Simulation summary

compound & symmetry & case & functional & remark & electron affinity [eV] \\
\hline
Ta2VO6(010) surface & C2/m, monoclinic & 7.4 Å film & r2SCAN & - & 2.46 \\
ordered Mg0.5Cd0.5S0.5Se0.5(100) surface & Pmn2_1, orthorhombic & 4.2 Å film & PBEsol & - & 3.54 \\
CaBiO2I(100) surface & I4mm, tetragonal & 4.0 Å film & LDA & - & 3.59 \\
Cd3Zn3S4Se2(100) surface & C2, monoclinic & 6.0 Å film & rev-vdW-DF2 & - & 4.20 \\
NiTa2F12 & P-1, triclinic & two-dimensional crystal, 2 layers & HSE06 & - & 3.97 \\
CuB2C8N8 & - & P dopant on a N site (site 1 of 3) in a sheet, 1 in 8 & LDA & doubtful & 5.97 \\
ordered ReS0.5Se0.5Te & P-1, triclinic & two-dimensional crystal, 3 layers & mBEEF & - & 4.27 \\
RbBr2Cl(010) surface & Cm, monoclinic & 12.8 Å film & PBEsol & - & 4.30 \\
LaScO3(001) surface & P2_1/m, monoclinic & 19.2 Å film & r2SCAN+rVV10 & - & 1.65 \\
TiSn3S8 & P2/m & sheet, 1 layer & HSE06+D3 & - & 5.69 \\
Sr2As(100) surface & I4/mmm, tetragonal & 4.8 Å film & HSEsol & - & 2.12 \\
Rb2MgHF3(100) surface & Immm, orthorhombic & 8.1 Å film & LDA & - & 0.93 \\